A complex of gallium-site indium and oxygen-site sulfur (In(Ga)–S(O)) in β-Ga₂O₃ (C2/m, no. 12) (charge +1, spin 1/2, on the O site with 3 Ga at a mean 1.91 Å and the Ga site with 6 O at a mean 2.00 Å, about C1 symmetry, nucleus: S with 2 Ga at 2.23 to 2.34 Å, 1 O at 2.39 Å and 1 In at 2.53 Å, part of the defect and with the most spin) was studied in r2SCAN on HSE06 geometries (remark: this charge is never the stable one), where its quadrupole coupling eQVzz/h of ³³S equals -27.1 MHz and its net spin on the atom (in its Voronoi cell) equals 0.456 electrons.
A complex of oxygen-site sulfur and hafnium-site tin (S(O)–Sn(Hf)) in monoclinic HfO₂ (P2₁/c, no. 14) (charge -1, spin 1/2, on the O site with 3 Hf at a mean 2.08 Å, about C1 symmetry, nucleus: S with 1 Sn at 2.38 Å, 3 Hf at 2.39 to 3.06 Å and 1 O at 2.69 Å, part of the defect, 2.38 Å from the atom with the most spin) was studied in r2SCAN on HSE06 geometries (remark: this charge is never the stable one), where its quadrupole coupling eQVzz/h of ³³S equals -8.44 MHz and its net spin on the atom (in its Voronoi cell) equals 0.149 electrons.